First-principles data

- NiUO4 (space group Imma): r2SCAN+U phonon mean free path at 50% cumulative lattice thermal conductivity at 300 K (BTE, r2SCAN+U) 21.4 nm, four-phonon contribution to the total scattering rate of heat-carrying phonons at 300 K (BTE, r2SCAN+U) 6.6 %
- ZnFe2V3O11 (space group P-1): HSE06, on the structure from r2SCAN+U, of the electrons alone, at long wavelengths n_HSE06 2.209, HSE06-calculated refractive-index anisotropy Δn 0.108
- FeIr7 (space group Fm-3m), wavelength: 633, thickness: 10: r2SCAN, from the optical spectrum plasma frequency ωp of the free electrons 6.69 eV
- K3InP2 (space group Ibam): DFT-HSE06 calculated smallest valence-to-conduction band separation at the same k-point 1.53 eV, calculated band-gap energy (incl. SOC) 1.51 eV, density ρ 2.57 g/cm3, formation energy ΔEcp relative to the most competing phases -28 meV atom⁻¹ [experiment: density 2.58 g/cm³ (orthorhombic, X-ray density)]
- KZn4SbO7 (space group P63mc), temperature: 300: DFT-HSE06 BTE-predicted c-direction phonon thermal conductivity κph at 300 K in HSE06 5.40 W/m·K
- Mg2GaPN4 (space group Pmn21): Boltzmann equation in r2SCAN off-diagonal fraction κOD/κL at 300 K (BTE, r2SCAN) 0.49 %, max-to-min anisotropy ratio of the phonon thermal conductivity at 300 K from r²SCAN BTE calculations 1.52, lattice thermal conductivity along the least conductive direction at 300 K (BTE, r2SCAN) 33.07 W/m·K, r2SCAN BTE mode-averaged phonon linewidth normalized by frequency at 300 K 0.56 %, r2SCAN BTE lattice thermal conductivity at 300 K, averaged over x, y and z 43.41 W/m·K
- SrTi2O5 (space group Cmcm): DFT-r2SCAN G 56 GPa, E-modulus 148 GPa
- HgZrS2 (space group C2/m): r2SCAN+rVV10 signed spin polarisation of the current (majority +, minority −) 0.00 %, rms Fermi velocity 4.03 10⁵ m/s, lowest Drude plasma frequency in any crystal direction 0.81 eV, resistivity scaling figure of merit ρ0 × λ 56.4 10⁻¹⁶ Ω m², (ρλ)_min (best transport axis) 32.8 10⁻¹⁶ Ω m², ρ × λ (worst-case axis) 235.5 10⁻¹⁶ Ω m²